| Compound | Symmetry | Method | Bulk modulus [GPa] |
|---|---|---|---|
| Mn2SrAsP | I4mm | r2SCAN | 53 |